Relaxed structures from a DFT study of the reaction Si-O + HF → Si-F + H-O of one molecule with one Si-O bond in amorphous Na2Si2O5

They can include metastable forms, forms that only their symmetry keeps from distorting, and reference structures, such as a clean host or a free molecule. Many lattices were held, and may come from another functional. Learned potentials proposed many of the starting structures, and made any amorphous part.

A cell of the film with the gas or its products, at a minimum along the reaction's path (1 F, 1 H, 24 Na, 60 O and 24 Si atoms), relaxed in r2SCAN+rVV10:
110
Lattice="12.013 0.8759 -0.0353 0.8504 10.7735 -0.0115 -0.0292 -0.0181 11.2346" pbc="T T T"
O 9.003 8.099 0.097
O 1.071 3.046 0.237
Na 7.964 1.378 0.307
Na 2.973 1.649 0.304
O 11.363 6.832 0.384
O 3.085 8.385 0.353
O 4.937 10.197 0.532
O 7.488 10.209 0.502
Na 4.388 6.303 0.668
Na 7.604 5.883 0.847
O 7.314 3.507 0.915
Si 8.347 9.049 1.207
Na 1.313 7.082 1.255
Si 4.005 9.245 1.408
Si 0.956 3.16 1.811
O 9.583 5.546 1.889
Si 10.976 6.268 1.925
O 4.93 3.997 2.021
O 9.445 9.928 2.012
O 2.864 5.669 2.112
O 7.483 8.024 2.137
O 11.986 2.762 2.236
O 4.882 8.156 2.237
Si 6.448 3.297 2.251
O 3 10.128 2.323
O 6.133 1.633 2.36
O 12.236 5.352 2.382
O 2.446 3.037 2.516
Si 3.495 4.374 2.805
O 11.084 7.622 2.833
O 9.976 1.162 2.884
O 0.913 8.594 2.975
Si 6.232 8.364 3.186
O 6.374 9.981 3.34
Si 9.856 10.722 3.353
Si 11.262 1.996 3.456
O 7.143 3.797 3.596
Si 2.086 9.613 3.598
Si 6.103 0.678 3.652
Si 11.821 8.62 3.878
Na 8.788 5.29 3.989
O 8.539 11.277 4.14
O 0.359 0.136 4.159
O 10.654 9.727 4.349
O 3.702 4.466 4.395
Na 2.701 6.61 4.513
O 6.243 7.482 4.49
Na 2.793 2.223 4.648
O 10.602 2.99 4.563
O 2.972 8.945 4.699
O 5.164 1.308 4.782
Na 5.86 5.072 4.876
O 12.531 8.034 5.131
Na 8.171 2.566 5.357
O 10.475 5.509 5.514
O 0.864 3.148 5.552
Si 11.216 4.133 5.582
Na 4.689 8.419 6.161
Si 5.096 1.45 6.425
O 6.047 2.888 6.434
Na 1.58 8.771 6.401
Na 7.406 7.315 6.532
F 4.893 10.689 6.481
O 7.557 4.982 6.679
Na 0.448 5.696 6.729
Na 10.051 10.004 6.742
Na 3.49 4.503 6.81
O 3.74 2.25 6.911
O 2.925 6.845 6.875
H 2.907 1.725 7.137
O 9.108 1.501 7.227
Si 0.921 2.752 7.242
O 11.234 3.597 7.183
O 6.156 0.615 7.306
O 1.457 1.28 7.514
Si 6.697 3.92 7.499
O 8.22 9.076 7.785
Na 11.281 1.359 7.873
Na 9.489 4.941 7.904
O 12.004 9.888 7.883
O 1.515 4.018 7.968
O 5.667 7.216 8.008
O 5.417 4.566 8.324
Si 2.723 7.042 8.422
Si 7.564 10.374 8.405
Na 3.935 10.788 8.535
Si 8.622 1.832 8.709
O 7.579 3.159 8.672
O 1.139 6.744 8.85
O 2.906 8.623 8.939
Si 5.28 6.072 9.032
Si 12.099 8.889 9.092
O 8.578 11.321 9.31
O 3.622 6.085 9.4
O 10.715 8.153 9.443
Na 7.43 7.702 9.456
O 6.312 9.966 9.452
O 9.719 2.157 9.855
O 9.357 5.917 9.935
Na 1.373 4.67 10.037
Na 5.908 3.523 10.401
O 6.039 6.058 10.445
Si 2.292 9.223 10.364
O 2.483 10.776 10.437
O 0.737 8.694 10.496
Si 10.107 7.152 10.559
O 5.092 1.516 10.716
Na 11.788 2.068 10.866
Si 6.164 10.754 10.895
Na 9.303 4.023 11.188

A cell of the film after the reaction (1 F, 1 H, 24 Na, 60 O and 24 Si atoms), relaxed in r2SCAN+rVV10:
110
Lattice="12.013 0.8759 -0.0353 0.8504 10.7735 -0.0115 -0.0292 -0.0181 11.2346" pbc="T T T"
O 8.786 7.907 0.028
O 1.087 3.056 0.229
O 3.244 8.396 0.24
Na 8.086 1.406 0.314
Na 3.036 1.722 0.367
O 11.313 6.994 0.519
Na 4.365 6.257 0.731
O 4.97 10.322 0.746
O 7.577 10.271 0.669
O 7.294 3.433 1.023
Na 7.503 5.893 1.011
Na 1.37 7.07 1.176
Si 8.435 8.994 1.177
Si 4.057 9.206 1.413
O 9.825 9.674 1.684
Si 1.031 3.192 1.808
O 9.575 5.489 1.837
O 4.962 4.229 2.035
Si 10.948 6.243 1.975
O 4.984 8.133 2.211
O 0.158 1.867 2.307
Si 6.382 3.372 2.349
O 2.86 5.796 2.31
O 7.613 8.144 2.298
O 2.928 9.928 2.316
O 12.244 5.35 2.358
O 2.533 3.135 2.466
O 10.225 1.047 2.555
O 5.762 1.83 2.662
Si 3.516 4.446 2.87
O 0.914 8.356 3.027
Si 10.082 10.612 2.985
O 10.958 7.447 3.073
Si 6.263 8.441 3.236
Si 11.353 1.913 3.367
O 6.254 10.066 3.395
O 8.691 11.259 3.407
Si 6.233 0.656 3.641
Si 2.041 9.427 3.595
O 7.129 3.917 3.652
Na 8.823 5.343 3.989
Si 11.761 8.515 3.977
O 1.206 10.761 4.112
O 10.667 9.755 4.226
O 10.59 2.814 4.489
O 3.801 4.485 4.463
O 6.238 7.568 4.545
Na 2.649 6.579 4.606
O 2.949 8.933 4.774
Na 5.917 5.243 4.942
Na 2.339 0.795 5.174
O 6.208 1.003 5.2
H 3.876 3.179 5.171
Na 8.096 2.521 5.297
O 12.427 8.064 5.306
O 0.878 2.948 5.423
Si 11.237 3.957 5.518
O 10.508 5.341 5.463
O 3.812 2.348 5.8
Na 4.664 8.455 6.232
F 4.997 10.778 6.185
Si 5.179 1.593 6.323
O 6.085 3.05 6.507
Na 1.542 8.814 6.503
Na 7.324 7.497 6.567
Na 0.543 5.517 6.68
O 7.54 5.199 6.775
Na 9.932 10.106 6.803
Na 3.547 4.436 6.939
O 2.847 6.707 6.913
Si 1.013 2.52 7.09
O 11.304 3.475 7.125
O 9.012 1.587 7.235
O 1.41 0.999 7.293
Si 6.732 4.081 7.568
O 7.854 9.495 7.609
Na 9.581 4.944 7.78
O 5.455 1.052 7.852
Na 11.213 1.352 7.938
O 1.636 3.739 7.889
O 11.927 9.918 7.928
O 5.596 7.29 8.065
Na 3.181 0.277 8.448
O 5.418 4.636 8.41
Si 2.659 6.999 8.448
Si 7.277 10.677 8.49
Si 8.591 1.939 8.73
O 7.656 3.342 8.727
O 2.873 8.609 8.837
O 1.059 6.739 8.895
Si 5.247 6.145 9.106
Si 12.082 8.952 9.156
O 7.592 0.735 9.324
Na 7.302 7.939 9.425
O 3.587 6.11 9.461
O 10.661 8.362 9.626
O 6.29 10.022 9.679
Na 0.974 4.501 9.843
O 9.733 5.863 9.826
O 9.724 2.148 9.867
Si 2.403 9.257 10.29
O 2.621 10.806 10.373
Na 5.934 3.572 10.467
O 6.039 6.145 10.501
O 0.837 8.763 10.5
Si 10.121 7.176 10.592
O 5.186 1.597 10.934
Na 11.839 1.999 10.942
Na 9.258 4.065 11.143
Si 6.205 10.834 11.11

A cell of the film with the gas or its products, at a minimum along the reaction's path (1 F, 1 H, 24 Na, 60 O and 24 Si atoms), relaxed in r2SCAN+rVV10:
110
Lattice="10.5863 -0.2178 0.1913 -0.2059 11.5864 0.1078 0.2022 0.1109 12.012" pbc="T T T"
O 6.274 1.374 0.209
O 4.756 3.464 0.567
Na 0.976 5.732 0.635
O 2.249 0.591 0.783
O 9.849 2.365 0.932
Si 9.067 3.717 1.022
O 7.425 3.555 1.124
Na 3.865 10.821 1.068
Si 4.204 4.952 1.153
O 3.799 8.207 1.257
Na 10.412 0.299 1.552
O 9.28 9.805 1.561
Na 2.809 2.507 1.74
O 2.697 4.783 1.652
O 5.279 5.41 2.213
O 8.757 7.285 2.305
O 9.424 4.631 2.394
Na 6.15 7.353 2.526
O 1.628 7.824 2.757
Si 3.232 8.24 2.802
Si 8.862 8.899 2.767
Na 6.11 3.516 3.013
O 3.187 9.866 3.092
Si 9.029 5.97 3.212
O 7.432 9.195 3.499
O 4.062 2.804 3.619
O 4.109 7.472 3.849
Na 3.651 5.194 3.901
Si 0.571 7.907 3.987
O 10.031 8.856 3.962
O 7.711 5.758 4.135
O 10.34 6.264 4.157
O 5.374 10.575 4.298
O 3.273 0.357 4.471
Si 3.779 10.493 4.48
Na 10.519 3.63 4.679
Si 3.856 1.839 4.839
Si 6.854 10.066 4.803
O 7.781 11.411 4.883
O 6.866 3.512 5.116
O 9.946 1.615 5.389
O 1.208 8.13 5.432
Si 7.591 4.943 5.562
O 5.229 1.525 5.69
O 3.38 9.601 5.753
O 2.748 2.4 5.905
Si 8.847 0.624 5.954
Na 4.784 7.784 6.016
O 6.784 9.182 6.125
Na 1.148 0.569 6.227
O 1.326 4.578 6.158
Si 6.416 2.426 6.254
O 8.957 4.689 6.264
O 4.004 4.717 6.352
Na 9.743 9.222 6.403
O 6.415 5.732 6.451
Si 2.62 3.855 6.644
Na 0.087 6.28 6.643
Si 2.134 8.925 6.631
O 7.633 1.523 6.792
O 9.128 11.16 7.146
O 1.24 10.052 7.292
Na 10.132 3.067 7.384
Si 5.301 4.89 7.364
O 5.931 3.355 7.528
O 2.757 7.821 7.583
Na 7.282 7.55 7.733
O 9.486 7.627 7.838
Na 7.148 10.642 8.036
O 0.709 1.62 8.247
O 3.314 0.934 8.253
O 2.674 3.502 8.28
O 4.967 5.563 8.737
Si 2.129 2.006 8.767
Na 7.636 2.597 8.979
Na 2.659 6.147 9.023
O 4.82 10.392 8.954
Na 10.366 10.772 8.992
Si 4.174 0.122 9.336
O 0.271 6.254 9.435
Si 9.759 7.355 9.376
O 9.515 3.654 9.485
Na 1.945 9.002 9.504
O 6.859 8.839 9.677
O 5.317 1.143 9.919
O 8.527 6.288 9.917
Na 4.511 3.533 9.961
O 7.94 0.469 10.136
Si 9.614 5.045 10.2
Si 5.497 9.503 10.188
O 10.133 8.625 10.258
O 2.289 2.008 10.412
Na 6.381 6.015 10.542
Na 9.993 1.72 10.62
O 6.693 3.699 10.631
O 2.962 11.143 10.61
O 4.426 8.428 10.684
H 7.194 8.297 10.81
Si 6.554 0.556 10.887
O 0.366 11.565 11.107
Si 2.026 0.57 11.274
Na 8.728 10.075 11.413
O 5.785 10.618 11.397
O 2.118 7.567 11.494
O 4.389 6.091 11.823
Si 3.657 7.566 11.839
F 7.24 7.972 11.847
O 9.72 4.896 11.852
Si 6.475 3.145 12.083
Na 0.549 9.186 12.065

A cell of the film with the gas or its products, at a minimum along the reaction's path (1 F, 1 H, 24 Na, 60 O and 24 Si atoms), relaxed in r2SCAN+rVV10:
110
Lattice="10.5863 -0.2178 0.1913 -0.2059 11.5864 0.1078 0.2022 0.1109 12.012" pbc="T T T"
O 6.291 1.393 0.181
O 4.739 3.442 0.614
Na 0.997 5.89 0.704
O 2.24 0.61 0.851
O 9.832 2.352 0.99
O 7.416 3.569 1.133
Si 9.062 3.706 1.1
Na 3.896 10.847 1.063
Si 4.169 4.931 1.185
O 3.81 8.179 1.277
Na 10.345 0.252 1.504
O 9.212 9.743 1.466
O 2.657 4.78 1.675
Na 2.726 2.521 1.802
O 5.233 5.388 2.256
O 8.733 7.25 2.324
O 9.382 4.593 2.495
Na 6.116 7.28 2.721
O 1.598 7.798 2.741
Si 8.828 8.88 2.715
Si 3.207 8.222 2.804
Na 6.06 3.465 3.012
O 3.142 9.848 3.087
Si 8.994 5.962 3.265
O 7.405 9.208 3.45
O 4.008 2.817 3.652
Na 3.605 5.172 3.921
O 4.052 7.462 3.885
O 10.01 8.882 3.9
Si 0.538 7.933 3.967
O 7.67 5.787 4.186
O 10.305 6.289 4.201
O 5.337 10.581 4.254
O 3.237 0.356 4.448
Si 3.743 10.493 4.463
Na 10.482 3.621 4.701
Si 6.822 10.077 4.753
Si 3.809 1.829 4.854
O 7.742 11.426 4.858
O 6.819 3.513 5.125
O 9.913 1.624 5.395
O 1.162 8.183 5.414
Si 7.541 4.938 5.593
O 5.186 1.515 5.698
O 3.35 9.625 5.756
Si 8.813 0.625 5.938
O 2.698 2.363 5.932
Na 4.717 7.785 6.059
O 6.747 9.178 6.061
O 1.278 4.548 6.199
Na 1.087 0.57 6.268
Si 6.375 2.418 6.26
O 3.957 4.682 6.338
O 8.907 4.677 6.295
O 6.363 5.727 6.479
Na 9.726 9.199 6.453
Na 0.06 6.279 6.605
Si 2.096 8.949 6.624
Si 2.579 3.822 6.665
O 7.595 1.512 6.787
O 9.102 11.153 7.12
O 1.198 10.059 7.31
Na 10.093 3.076 7.447
Si 5.238 4.87 7.365
O 5.893 3.346 7.536
O 2.708 7.825 7.562
Na 7.257 7.639 7.663
O 9.443 7.55 7.876
Na 7.074 10.691 7.953
O 3.279 0.889 8.318
O 0.685 1.639 8.31
O 2.668 3.477 8.297
O 4.867 5.541 8.728
Si 2.122 1.992 8.813
Na 7.59 2.645 9.008
O 4.751 10.339 9
Na 10.274 10.823 9.044
Na 2.617 6.195 9.055
Si 4.181 0.096 9.389
Si 9.78 7.387 9.41
O 0.242 6.265 9.492
O 6.955 8.952 9.478
Na 1.984 9.102 9.474
O 9.449 3.716 9.57
O 5.354 1.119 9.901
Na 4.455 3.534 10.012
O 7.993 0.545 10.112
Si 5.634 9.47 10.14
O 8.545 6.396 10.169
O 10.18 8.667 10.247
Si 9.623 5.074 10.326
Na 6.209 6.08 10.441
O 2.321 2.034 10.457
Na 9.984 1.727 10.658
O 6.64 3.776 10.652
O 4.662 8.338 10.738
O 3.011 11.167 10.72
Si 6.61 0.561 10.867
O 0.406 11.599 11.125
Si 2.054 0.604 11.332
H 8.002 7.08 11.293
Na 8.464 9.802 11.32
O 2.2 7.66 11.413
O 5.908 10.598 11.369
O 4.351 6.05 11.845
Si 3.724 7.574 11.828
O 9.767 4.915 11.964
F 7.424 7.552 11.981
Na 0.598 9.344 12.011
Si 6.458 3.167 12.09

A cell of the film with the gas or its products, at a minimum along the reaction's path (1 F, 1 H, 24 Na, 60 O and 24 Si atoms), relaxed in r2SCAN+rVV10:
110
Lattice="10.5863 -0.2178 0.1913 -0.2059 11.5864 0.1078 0.2022 0.1109 12.012" pbc="T T T"
O 6.303 1.436 0.308
O 4.745 3.488 0.594
Na 0.977 5.779 0.622
O 2.192 0.615 0.862
O 9.818 2.343 0.963
Si 9.064 3.711 1.058
Na 3.877 10.867 1.076
O 7.42 3.62 1.185
Si 4.173 4.973 1.161
O 3.733 8.206 1.216
O 9.333 9.778 1.564
Na 10.47 0.301 1.674
O 2.671 4.795 1.672
Na 2.822 2.518 1.768
O 5.253 5.454 2.207
O 8.736 7.262 2.314
O 9.457 4.622 2.419
Na 6.062 7.427 2.481
O 1.562 7.805 2.727
Si 3.163 8.238 2.756
Si 8.861 8.883 2.756
Na 6.1 3.572 3.044
O 3.11 9.862 3.051
Si 9.013 5.948 3.229
O 7.412 9.212 3.432
O 4.064 2.838 3.654
O 4.041 7.482 3.813
Na 3.636 5.194 3.907
Si 0.539 7.895 3.983
O 9.991 8.84 3.986
O 7.699 5.706 4.147
O 10.308 6.256 4.196
O 5.334 10.578 4.191
O 3.259 0.371 4.404
Si 3.741 10.496 4.417
Na 10.512 3.602 4.731
Si 6.805 10.07 4.727
Si 3.851 1.83 4.838
O 7.734 11.408 4.867
O 6.856 3.466 5.132
O 9.935 1.563 5.404
O 1.2 8.116 5.418
Si 7.583 4.893 5.576
O 5.211 1.488 5.701
O 3.352 9.628 5.71
O 2.732 2.345 5.917
Si 8.819 0.582 5.954
Na 4.729 7.76 5.965
O 6.688 9.167 6.029
Na 1.146 0.521 6.218
Si 6.399 2.389 6.273
O 1.311 4.517 6.265
O 8.947 4.629 6.28
O 3.991 4.662 6.36
Na 9.756 9.184 6.423
O 6.4 5.689 6.451
Na 0.058 6.24 6.626
Si 2.141 8.901 6.598
Si 2.623 3.784 6.69
O 7.612 1.478 6.808
O 9.068 11.097 7.14
O 1.244 9.991 7.318
Na 10.145 2.986 7.425
Si 5.284 4.856 7.373
O 5.926 3.324 7.547
O 2.826 7.791 7.503
Na 7.221 7.585 7.563
O 9.421 7.556 7.813
Na 6.925 10.703 7.879
O 0.792 1.53 8.241
O 2.75 3.391 8.308
O 3.407 0.801 8.381
O 4.936 5.536 8.738
Si 2.207 1.891 8.801
Na 7.644 2.61 9.031
Na 2.608 6.152 9.012
Na 10.339 10.739 8.984
O 4.978 10.336 9.203
Si 9.611 7.307 9.365
O 7.03 9.031 9.436
Na 2.512 9.102 9.412
Si 4.316 0.053 9.495
O 9.574 3.634 9.503
O 0.193 6.319 9.509
H 7.914 8.818 9.85
O 8.426 6.189 9.895
O 5.399 1.171 10.016
Na 4.544 3.5 9.976
Si 9.577 5.022 10.23
O 8.046 0.603 10.264
O 9.622 8.631 10.264
O 2.289 1.956 10.452
Na 6.298 6.051 10.533
Si 5.8 9.358 10.514
O 4.462 8.41 10.628
Na 10.101 1.746 10.653
O 6.715 3.742 10.686
O 3.08 11.141 10.79
Si 6.645 0.62 10.988
O 0.429 11.476 11.098
Si 2.056 0.533 11.337
O 2.121 7.592 11.373
Na 8.798 10.379 11.533
O 5.963 10.68 11.542
F 6.604 8.371 11.706
O 4.34 6.08 11.812
Si 3.652 7.576 11.778
O 9.705 4.887 11.878
Na 0.46 9.14 11.867
Si 6.48 3.195 12.138

A cell of the film after the reaction (1 F, 1 H, 24 Na, 60 O and 24 Si atoms), relaxed in r2SCAN+rVV10:
110
Lattice="12.013 0.8759 -0.0353 0.8504 10.7735 -0.0115 -0.0292 -0.0181 11.2346" pbc="T T T"
O 11.352 6.829 0.233
O 1.462 2.941 0.307
O 7.628 10.468 0.349
Na 8.345 1.465 0.41
O 3.166 8.413 0.362
Na 7.939 5.342 0.466
O 5.133 10.132 0.683
Na 4.534 6.149 0.846
O 7.155 3.283 0.978
Si 8.38 9.212 1.045
Na 3.524 1.709 1.165
Na 1.4 7.129 1.301
Si 4.077 9.226 1.452
Si 1.002 3.14 1.803
Si 10.996 6.372 1.827
O 9.53 5.853 1.919
O 7.421 8.205 1.861
O 9.473 9.997 1.96
O 11.933 2.789 2.135
O 4.794 3.857 2.135
O 12.204 5.351 2.181
Si 6.315 3.139 2.325
O 2.886 5.684 2.293
O 4.856 8.09 2.326
O 5.872 1.493 2.442
O 3.145 10.189 2.376
O 11.381 7.743 2.64
O 2.337 3.053 2.777
O 9.992 1.191 2.949
Si 3.431 4.355 2.991
Si 6.327 8.258 3.088
O 1.076 8.735 3.065
Si 9.868 10.724 3.346
Si 11.271 2.09 3.441
O 6.393 9.816 3.566
Si 6.046 0.56 3.744
O 7.048 3.622 3.655
Si 2.211 9.784 3.684
Na 8.505 5.494 3.836
Si 11.948 8.68 3.833
O 0.462 0.334 4.135
O 8.524 11.257 4.113
O 6.556 7.16 4.196
O 10.692 9.699 4.292
O 10.628 3.115 4.52
Na 2.943 6.783 4.546
O 3.703 4.451 4.568
Na 5.855 5.037 4.846
O 5.099 1.199 4.874
Na 2.475 2.27 4.901
O 3.077 9.223 4.873
O 0.606 7.171 5.119
Na 8.268 2.581 5.297
O 10.275 5.681 5.281
Si 11.082 4.359 5.522
O 0.697 3.443 5.723
Na 7.12 7.285 6.385
Na 1.608 8.72 6.406
Si 5.03 1.435 6.488
O 7.468 4.89 6.599
Na 0.884 5.634 6.565
O 6.209 2.542 6.71
Na 10.071 9.846 6.743
O 3.595 1.93 6.927
Na 3.485 4.292 6.883
O 2.98 6.768 6.885
Na 4.531 8.809 6.906
H 2.128 1.363 7.064
O 9.069 1.361 7.1
O 6.268 10.757 7.122
O 1.139 1.326 7.244
O 10.911 3.906 7.15
Na 9.402 5.845 7.402
Si 0.577 2.877 7.496
Si 6.774 3.827 7.55
O 8.106 8.918 7.673
O 12.087 9.874 7.831
Na 11.214 1.291 7.989
O 1.582 3.963 8.074
O 5.667 7.07 8.069
O 5.443 4.404 8.333
Si 7.293 10.147 8.255
Si 2.771 6.931 8.44
Si 8.524 1.639 8.57
O 7.773 3.172 8.683
O 1.176 6.692 8.825
O 7.313 0.581 8.928
O 3.028 8.506 8.921
Si 12.192 8.883 9.042
F 12.03 3.255 9.128
Si 5.281 5.906 9.075
O 10.766 8.187 9.308
Na 2.741 1.77 9.375
O 3.629 5.931 9.411
Na 9.93 3.926 9.46
Na 7.369 7.596 9.532
O 6.286 9.715 9.514
O 9.607 1.697 9.765
O 9.312 6.043 9.771
Na 1.206 4.649 10.13
Si 2.43 9.21 10.299
Na 5.946 3.316 10.379
Si 10.105 7.244 10.442
O 0.857 8.678 10.433
O 2.602 10.757 10.369
O 4.834 1.419 10.519
O 6.055 5.843 10.471
Si 6.152 10.72 10.814
Na 11.956 1.992 10.966
O 9.046 8.265 11.173

A cell of the film after the gas was taken out (24 Na, 60 O and 24 Si atoms), relaxed in r2SCAN+rVV10:
108
Lattice="12.013 0.8759 -0.0353 0.8504 10.7735 -0.0115 -0.0292 -0.0181 11.2346" pbc="T T T"
O 8.99 8.12 0.061
Na 8.242 1.311 0.229
O 1.045 2.994 0.209
O 3.196 8.365 0.28
O 11.394 6.906 0.407
Na 3.013 1.56 0.549
O 7.591 10.336 0.482
Na 4.424 6.276 0.582
O 5.08 10.162 0.694
Na 7.641 5.841 0.804
O 7.354 3.394 0.867
Na 1.355 7.145 1.204
Si 8.361 9.092 1.17
Si 4.04 9.199 1.412
Si 0.955 3.133 1.781
O 9.613 5.55 1.844
O 4.959 4.002 1.93
Si 11.006 6.275 1.922
O 2.874 5.654 2.011
O 9.501 9.892 2.001
O 7.46 8.071 2.067
Si 6.457 3.263 2.197
O 12.039 2.762 2.314
O 12.265 5.346 2.343
O 4.862 8.087 2.276
O 3.005 10.064 2.315
O 6.051 1.63 2.38
O 2.474 3.029 2.454
Si 3.517 4.373 2.719
O 10.003 1.145 2.896
O 11.098 7.591 2.884
O 0.966 8.532 3.023
Si 6.238 8.349 3.163
Si 9.883 10.699 3.344
O 6.353 9.96 3.361
Si 11.294 1.967 3.484
O 7.147 3.801 3.535
Si 2.124 9.58 3.622
Si 6.094 0.654 3.651
Si 11.841 8.591 3.918
Na 8.834 5.285 3.956
O 8.543 11.261 4.091
O 0.377 0.086 4.185
O 3.736 4.482 4.309
O 10.672 9.714 4.358
Na 2.684 6.583 4.484
O 6.304 7.46 4.463
O 10.623 2.937 4.61
Na 2.78 2.264 4.656
O 3.04 8.966 4.739
O 5.175 1.243 4.824
Na 5.877 5.148 4.769
Na 8.246 2.583 5.217
O 12.547 8.029 5.183
O 10.58 5.51 5.404
Si 11.251 4.109 5.601
O 0.89 3 5.656
Na 4.683 8.251 6.2
Si 5.096 1.656 6.408
Na 1.641 8.768 6.436
O 6.287 2.767 6.514
Na 7.442 7.339 6.459
O 7.585 5.032 6.557
Na 10.019 9.949 6.717
O 3.663 2.183 6.758
Na 3.395 4.41 6.795
Na 0.465 5.665 6.766
O 2.931 6.756 6.857
O 8.981 1.472 7.094
O 11.157 3.671 7.209
O 6.332 11.113 7.272
Si 0.876 2.693 7.371
Si 6.807 3.986 7.461
Na 11.121 1.301 7.58
O 8.128 9.162 7.669
O 12 9.869 7.812
O 1.121 1.243 7.936
Na 9.505 5.048 7.869
O 1.479 3.996 8.037
O 5.726 7.167 7.957
O 5.46 4.532 8.233
Si 7.35 10.376 8.321
Si 2.75 7.003 8.403
Si 8.574 1.847 8.589
O 7.751 3.328 8.635
Na 3.197 0.922 8.683
O 1.168 6.763 8.87
O 2.993 8.585 8.851
Si 5.321 6.029 8.98
O 7.437 0.728 9.097
Si 12.165 8.955 9.079
O 3.67 6.043 9.364
Na 7.457 7.719 9.415
O 10.769 8.279 9.508
O 6.339 9.832 9.538
O 9.698 1.994 9.737
O 9.462 5.968 9.898
Na 1.41 4.689 10.093
Na 0.095 1.297 10.172
Si 2.469 9.256 10.27
Na 5.932 3.417 10.354
O 6.097 5.987 10.38
O 0.873 8.825 10.405
O 2.778 10.774 10.443
O 4.943 1.451 10.592
Si 10.156 7.218 10.563
Si 6.174 10.734 10.904
Na 9.397 3.986 11.1

A cell of the film with the gas or its products, at a minimum along the reaction's path (1 F, 1 H, 24 Na, 60 O and 24 Si atoms), relaxed in r2SCAN+rVV10:
110
Lattice="11.727 -0.1606 0.0429 -0.1636 11.0935 -0.3904 0.0427 -0.3998 11.1736" pbc="T T T"
Si 5.954 8.507 -0.156
O 5.562 1.406 0.054
F 1.548 9.31 0.075
O 4.43 8.258 0.288
O 6.318 5.462 0.542
Na 11.571 10.503 0.527
Na 0.759 7.152 0.699
H 2.112 9.498 0.867
Na 9.606 7.482 1.006
O 6.948 8.393 1.151
Na 10.908 2.768 1.326
O 1.046 1.643 1.394
Na 2.071 4.567 1.416
Na 7.787 3.784 1.486
Si 5.266 1.595 1.736
Si 3.728 8.011 1.735
O 3.625 1.298 1.783
O 2.785 6.763 1.843
O 11.656 4.916 1.86
O 5.586 3.13 1.994
O 11.291 8.61 1.993
O 2.953 9.467 2.02
Na 4.904 5.301 2.134
O 6.147 0.545 2.516
Si 2.18 1.637 2.505
O 9.443 6.089 2.821
O 4.928 7.996 2.841
Si 6.554 8.197 2.758
Na 8.272 0.132 3.026
O 9.255 2.198 3.07
Si 10.954 5.447 3.158
O 2.299 3.062 3.285
O 6.964 6.677 3.279
Si 2.379 10.067 3.432
Si 11.503 8.345 3.544
O 1.881 0.413 3.585
O 7.143 9.353 3.644
O -0.002 6.859 3.847
O 7.965 4.332 4.013
Si 8.268 5.976 3.973
O 1.314 9.021 4.037
O 4.098 4.879 4.079
Si 9.254 3.263 4.224
Na 5.918 3.347 4.292
O 10.559 4.281 4.293
Na 2.326 6.598 4.41
Na 5.785 -0.047 4.533
O 3.57 10.192 4.515
Si 3.217 3.636 4.57
O 10.516 9.002 4.589
Na 5.288 6.432 5.051
O 4.044 2.434 5.217
Na 8.507 8.92 5.295
O 8.585 6.556 5.402
O 2.088 4.368 5.536
Na 0.244 10.392 5.7
O 9.083 2.701 5.772
O 3.929 7.925 5.916
Si 3.875 9.486 5.976
Na 10.667 7.412 6.286
O 5.274 10.319 6.334
O 7.661 0.593 6.602
Na 9.981 4.886 6.711
O 0.398 5.973 6.822
Si 1.253 4.662 6.877
Si 8.178 2.102 6.984
O 5.603 5.418 7.021
O 2.788 10.204 6.997
Na 3.91 1.341 7.084
O 6.831 3.006 7.067
O 0.332 3.305 7.135
Si 6.695 10.547 7.117
O 7.546 9.248 7.329
Na 7.3 6.957 7.375
O 11.359 9.063 7.649
O 0.095 0.708 7.811
Na 3.82 6.636 7.782
Si 5.919 4.123 7.852
O 2.344 4.754 8.161
O 9.344 6.671 8.161
Si 0.566 2.18 8.268
O 9.048 2.052 8.354
O 4.574 3.294 8.396
O 2.191 2.184 8.588
Na 0.716 7.383 8.585
Si 2.653 9.766 8.616
Si 11.523 10.348 8.566
Na 9.276 8.781 8.693
O 2.766 8.228 8.796
O 6.473 0.253 8.908
Si 3.056 3.556 9.024
O 10.014 4.37 9.009
O 6.785 4.475 9.199
O 1.326 10.553 9.188
O 3.857 10.663 9.345
Si 9.841 5.942 9.485
O 11.433 2.357 9.642
Si 9.855 2.878 9.585
O 10.4 10.526 9.695
O 6.437 7.037 9.874
Si 5.548 -0.207 10.18
Na 8.56 0.482 10.281
O 11.043 6.61 10.275
Si 7.034 5.565 10.402
O 6.157 9.585 10.37
O 3.119 3.625 10.594
O 8.615 5.83 10.61
Na 2.492 1.212 10.803
Na 5.343 3.254 10.883
O 9.149 2.567 10.961
